When BaPd2GaSn (P4/nmm) is calculated with DFT (r2SCAN), the density of states at the Fermi energy is 0.61 per eV per atom.

When La2Zn12Al5 (R-3m) is calculated with DFT (r2SCAN), the La 5d contribution to N(E_F) in states per eV per La atom is 0.65, the La 4f contribution to N(E_F) in states per eV per La atom is 0.18, the Zn 3d contribution to N(E_F) in states per eV per Zn atom is 0.011 and the Al 3p contribution to N(E_F) in states per eV per Al atom is 0.23.

When Sr2IrAgC (P4/mmm) is calculated with DFT (r2SCAN), the density of states at the Fermi energy is 0.34 per eV per atom.

We ran r2SCAN+rVV10 on Sb3NS3 (P63/m) and found that its ⟨q_Bader⟩(Sb) is 1.43 e, its ⟨q_Bader⟩(N) is -1.54 e and its ⟨q_Bader⟩(S) is -0.91 e.

When CaMn2O4 (Pbcm) is calculated with hybrid DFT (HSE06), the theoretical direct gap E_g^dir is 3.65 eV.

We ran DFT (r2SCAN) on Ag3F5 (C2/m) and found that its Ag 4d contribution to N(E_F) in states per eV per Ag atom is 0.48 and its F 2p contribution to N(E_F) in states per eV per F atom is 0.14.

We ran hybrid DFT (HSE06) on Ni8Ge2Si (Immm) and found that its theoretical band gap is 0.00 eV.

When Ca2ZnAl2 (Immm) is calculated with DFT (r2SCAN), the formation enthalpy is -0.27 eV/atom.

We ran DFT (r2SCAN) on Ba2AlNbS6 (R-3m) and found that its electron density-of-states effective mass is 0.43 mₑ, its effective density of states at the conduction band edge at 300 K is 7.2e+18 cm^-3, its ΔE to next CB is 0.40 eV, its effective mass of a hole (m*_h) is 0.68 mₑ, its hole DOS mass m_dh is 0.69 mₑ and its valence band effective density of states N_v at 300 K is 1.4e+19 cm^-3.

When CaLaPuO6 (P-31c) is calculated with DFT (r2SCAN), the absolute value of the spin moment μ_S at the Pu site (SOC included) is 1.07 μ_B.

When calcium nitride fluoride (Ca2NF) (R3m) is calculated with DFT (r2SCAN), the n(N 2p) per atom summed over filled states is 4.9, the centre of gravity of the occupied N 2p states with respect to the top of the valence band is -0.51 eV, the n(F 2p) per atom summed over filled states is 5.8 and the centre of gravity of the occupied F 2p states with respect to the top of the valence band is -5.96 eV.

We ran DFT (r2SCAN) on La2Pd5Cu5 (Pmmm) and found that its reflectivity at 450 nm is 57 %, its reflectivity at 550 nm is 61 %, its reflectivity at 633 nm is 60 % and its reflectivity at 650 nm is 60 %.

We ran DFT (r2SCAN) on BaSr (Cmmm) and found that its modulus of rigidity is 6.1 GPa, its E-modulus is 15.3 GPa, its Poisson ratio is 0.25, its density ρ is 3.03 g/cc, its incompressibility K is 10.4 GPa and its universal anisotropy index A^U is 2.1.

We ran r2SCAN shifted to the HSE06 gap on Sb5O6(PO4) (P212121) and found that its lowest photon energy with direct absorption coefficient α_dir ≥ 1 μm⁻¹ is 4.34 eV, its theoretical absorption onset relative to the band gap is 0.01 eV, its lowest photon energy with direct absorption coefficient α_dir ≥ 10 μm⁻¹ is 4.45 eV, its α_dir(589 nm) is 0.00 per μm and its ideal solar cell efficiency for a 0.5 μm thick absorber with direct absorption only is 0.0 %.

When Hf2Ru3Al (P4/mmm) is calculated with DFT (r2SCAN), the zz component of the Hf electric-field-gradient tensor in its principal axis system is 1.28 ×10²¹ V/m², the electric field gradient asymmetry η at the hafnium nucleus is 0.00, the magnitude of e²qQ/h at the Hf site is 104 MHz, the highest pure quadrupole resonance frequency of hafnium is 22.4 MHz, the zz component of the Al electric-field-gradient tensor in its principal axis system is -0.98 ×10²¹ V/m² and the electric field gradient asymmetry η at the aluminum nucleus is 0.00.

We ran DFT (r2SCAN) on PtAg4Zn5 (P4/mmm) and found that its ⟨q_Bader⟩(Pt) is -0.75 e, its ⟨q_Bader⟩(Ag) is -0.26 e and its ⟨q_Bader⟩(Zn) is 0.36 e.